First-principles data

| Crystal | Symmetry | Functional | Compression modulus [GPa] |
|---|---|---|---|
| cubic Dy2CuAg | #225 | PBEsol | 79 |
| orthorhombic Si2C5 | #33 | PBEsol | 17 |